Simulation summary

Crystal  System  Method  Remark  Adsorption energy before reaction (negative if bound) [eV]
α-cristobalite SiO2(101) with 4.9 single silanols per nm²  reaction Zr-O-H* + InMe3 → Zr-O-InMe2* + CH4 (next cycle's ligand exchange; following O-H* + ZrCl4 → O-ZrCl3* + HCl and then O-ZrCl3* + H2O → O-ZrCl2(OH)* + HCl and then O-ZrCl2(OH)* + H2O → O-ZrCl(OH)2* + HCl and then O-ZrCl(OH)2* + H2O → O-Zr(OH)3* + HCl; the grafted Zr is bonded to one O and one OH of the surface), 1.63 nm² cell  rev-vdW-DF2//r2SCAN+rVV10  not checked against measurements  -0.75